At the HISS level, trigonal Mo₄NbTi [P-3m1, trigonal] shows a calculated band gap of 0.00 eV.
At the PBEsol level, orthorhombic C₂Ge₂Pb₃Sn [Pmm2, orthorhombic] ((001) biaxial strain, ε = +1.6%) shows a calculated band gap of 0.00 eV.
At the LDA level, orthorhombic GeSi₇Ta₄ [Pmm2, orthorhombic] (at the lattice parameters of W₄GeSi₇) shows a calculated band gap of 0.00 eV.
In experiments on CaTa2O6 (phase not stated), the band gap is 4.0 eV. According to DD-RSH-CAM, tetragonal calcium metatantalate (CaTa₂O₆) [P4/mmm, tetragonal] has a calculated band gap of 4.37 eV.
At the r²SCAN+rVV10 level, rhombohedral HfMgO₆Sc₂ [R3, rhombohedral] shows a calculated band gap of 5.13 eV.
According to HSE06, tetragonal O₄PtTe [I-4, tetragonal] has a calculated band gap of 1.57 eV.
According to HSE06, tetragonal B₅N₄P [I-4, tetragonal] has a calculated band gap of 4.28 eV.
According to HSE06, orthorhombic PdPt₂Si [Fmmm, orthorhombic] has a calculated band gap of 0.00 eV.
Measurements on unstrained VC0.5 (alloy, orthorhombic, Pbcn) find a band gap of 0 eV (a metal, no gap). According to LDA, rhombohedral divanadium carbide (V₂C) [R-3m, rhombohedral] (at the lattice parameters of Mo₂C) has a calculated band gap of 0.00 eV.
In the lab, AgInS2 (I-42d) shows a band gap of 1.9 eV (chalcopyrite, 298 K, low-temperature form). At the LDA level, tetragonal AIS shows a calculated band gap of 0.18 eV.
In experiments on Nb2O5 (phase not stated), the band gap is 3.4 eV (n-type). According to HSE06, R-niobia (uniaxial strain ∥ [001]: -2%) has a calculated band gap of 3.63 eV.
At the mBEEF level, hexagonal Ga₃Ge₂IrMg₃ [P-62m, hexagonal] shows a calculated band gap of 0.00 eV.